| crystal | symmetry | method | formation energy [eV/atom] |
|---|---|---|---|
| orthorhombic Hg3ZnSe3Te | Pmm2 | MACE-MPA-0 (machine-learned potential) | -0.30 |
| cubic TiGe | P2_13 | PET-OMat-S (machine-learned potential) | -0.49 |